Simulation summary

- cubic TiW(100) [bcc (100)]/cubic MgSe2(100) stack: r²SCAN+rVV10 with HSE06 band edges (remark: this method failed a lab check: a barrier's change between two metals on one substrate) Schottky barrier Φn 2.06 eV, Schottky barrier Φp 0.61 eV
- film of cubic TbHg(110) on orthorhombic Ca2Ga2O5(010): r²SCAN+rVV10 (remark: this method failed a lab check: work of separation) work of interfacial separation 2.39 J/m^2
- YB12/Ge(111) interface: r²SCAN with HSE06 band edges (remark: this method failed its lab check) Schottky barrier Φn 0.48 eV, Schottky barrier Φp 0.18 eV
- hexagonal WN(0001)/trigonal Si3N4(10-10) stack: r²SCAN+rVV10 with HSE06 band edges (remark: this method failed a lab check: a barrier's change between two metals on one substrate) Schottky barrier Φn 3.72 eV, Schottky barrier Φp 2.43 eV
- Pd(111)–ZnF2(100) interface: r²SCAN+rVV10 with HSE06 band edges Schottky barrier Φn 2.05 eV
- film of orthorhombic SiS2(100) on rhombohedral AgScO2(0001): r²SCAN+rVV10 work of interfacial separation 0.51 J/m^2, closest atomic contact across the interface 2.36 Å, interfacial dipole -0.31 eV
- ZrZn2/Si(110) interface: r²SCAN with HSE06 band edges (remark: this method failed its lab check) Schottky barrier Φn 0.39 eV, Schottky barrier Φp 0.72 eV
- 4H-SiC–Ti0.6Sc0.4O1.8 interface: r²SCAN with hybrid band edges (remark: a learned potential made the glass) valence band offset Ev(4H-SiC) − Ev(Ti0.6Sc0.4O1.8) 2.041 eV